Computed values

LAK on r2SCAN+rVV10 geometries predicts that 2H-MoTe2 (P63/mmc) with 12.5% of the Mo atoms replaced by Ta (1.6×10²¹ cm⁻³) (layered bulk crystal, periodic neutral dopants, pristine r2SCAN+rVV10 cell, no SOC) (remark: not checked against measurements) has a minority-spin CBM minus majority-spin CBM of 0.023 eV.